Simulation summary

* Ba4Sr4Ca4H5F19 [#156]: HSE06 formation enthalpy -3.31 eV atom⁻¹
* K2Na2Nd4Nb2O13 [#15]: r2SCAN (remark: 4f moments left out) net spin moment 0.00 Bohr magnetons per atom
* Sr5LaAlHf3Ge2O18 [#8], against: GaN: DD-RSH-CAM bandgap calculated with the DD-RSH-CAM functional 7.73 eV
* neptunium niobium carbide (NpNbC2) [#166]: r2SCAN B0 222 GPa
* intermetallic La11Rh4In9 [#65]: r2SCAN B0 54 GPa
* Sc2ZrMoN4 [P-1]: r2SCAN formation enthalpy -1.72 eV atom⁻¹
* GaZr3N2 [P63/mmc]: r2SCAN average volume per atom 14.7 Å³/atom
* barium beryllium thorium oxide (Ba2Be2ThO6) [#12]: HSE06 calculated E_gap 5.35 eV
* intermetallic SrCu4Al [#65], (100) surface plane: r2SCAN vacuum work function 3.55 eV
* Li2GaRhTi2O8 [#96]: r2SCAN B0 133 GPa
* Ca7Ta16TeO48 [#8], (010) surface plane: r2SCAN (remark: perhaps lowered by a distortion) surface formation energy 1.21 J/m2
* intermetallic OsIrZnAl2 [#107]: r2SCAN average volume per atom 13.5 Å³/atom
* potassium copper oxide (KCu3O4) [#123]: r²SCAN+U average volume per atom 14.4 Å³/atom
* BaW24Al4Ge2B24 [P-42m]: r2SCAN net spin moment 0.00 Bohr magnetons per atom
* Ba2AgBiO6 [Fm-3m]: r²SCAN+rVV10 average volume per atom 14.8 Å³/atom
* tantalum iridium aluminum antimonide (Ta3Ir4Al2Sb3) [#215], (100) surface plane: r²SCAN+rVV10 vacuum work function 4.21 eV
* intermetallic CoPt2Cu [#166]: r2SCAN calculated E_gap 0.00 eV
* thallium rhodium oxide (TlRh2O4) [#11]: r2SCAN ρ_calc 7.56 g/cm^3, decomposition energy (negative if stable) -2 meV per atom, atomization energy per atom 4.37 eV atom⁻¹, total DOS at the Fermi energy 0.43 per eV per atom
* Ba8Bi4ScGa3O24 [I4/mmm]: r2SCAN net spin moment 0.00 Bohr magnetons per atom
* indium chromium tungsten oxide (In11CrW12O48) [#69]: r²SCAN+U B0 216 GPa
* strontium palladium selenide (SrPdSe) [#139]: r2SCAN net spin moment 0.00 Bohr magnetons per atom
* lanthanum gallium chromium oxide (La3Ga2CrO9) [#5]: r2SCAN ρ_calc 7.07 g/cm^3, decomposition energy (negative if stable) 3 meV per atom, atomization energy per atom 6.14 eV atom⁻¹
* CaSi7N10 [#7]: an optimally tuned hybrid (PBE-based) excess of the minimum direct energy gap over Eg as predicted by the optimally tuned hybrid 0.13 eV, tuned fraction of short-range exact exchange 28.4 %, Wannier function spread (tuning orbital) 1.37 Å²
* Sc3AsS3 [#76]: r2SCAN ρ_calc 3.41 g/cm^3, decomposition energy (negative if stable) 37 meV per atom, atomization energy per atom 5.39 eV atom⁻¹